Simulation summary

* reaction Ru(acac)3* → Ru(acac)2* + acac* on Ru(0001) precovered with 1.3 acac per nm², 1.59 nm² cell, acac: acetylacetonate: harmonic transition-state theory on optB88-vdW//rev-vdW-DF2 (remark: the same calculation in rev-vdW-DF2 missed its lab check on clean surfaces' barriers; the barrier may be too high, as the path starts above the reactants' lowest state; any barrier to entering the layer is left out; DFT didn't follow the whole path; may be too fast, as any rise to the separated fragments isn't counted) log10 of the reaction probability per collision from the gas (300 °C, if the layer doesn't block it) 0.0
* the reaction HBr* → Br* + H* on Mo(110) precovered with 8.0 N per nm², 1.12 nm² cell: harmonic transition-state theory on r2SCAN+rVV10//rev-vdW-DF2 (remark: the same calculation in rev-vdW-DF2 missed its lab check on clean surfaces' barriers; the layer rearranges into a higher form than its reference, and a lower one may exist; the barrier may be far too high, as the top wasn't joined to the reactant; any barrier to entering the layer is left out; no saddle, as the path falls straight to the products) log10 of the reaction probability per collision from the gas (300 °C, if the layer doesn't block it) -2.1
* reaction Rh(cod)(Cp)* → Rh(cod)* + (Cp)* on Rh(111) precovered with 5.1 H per nm², 1.57 nm² cell, cod: 1,5-cyclooctadiene: harmonic transition-state theory on r2SCAN+rVV10//rev-vdW-DF2 (remark: the same calculation in rev-vdW-DF2 missed its lab check on clean surfaces' barriers; the path may rise further; any barrier to entering the layer is left out; only an estimate, as no saddle converged; the slab's lower magnetic state isn't used; may be too fast, as any rise to the separated fragments isn't counted) log10 of the reaction probability per collision from the gas (300 °C, if the layer doesn't block it) 0.0
* the reaction MoOCl4* → MoOCl3* + Cl* on Si-terminated tetragonal MoSi2(112) precovered with 16.9 Si per nm², 1.24 nm² cell: harmonic transition-state theory on RPBE//rev-vdW-DF2 (remark: the layer has a lower arrangement that the search missed; the saddle has no imaginary mode on a rigid slab; the surface itself rearranges; counts from the reactant's rearranged layer; the saddle is mainly another motion than the bond's breaking; may be too fast, as any rise to the separated fragments isn't counted) log10 of the reaction probability per collision from the gas (300 °C) 0.0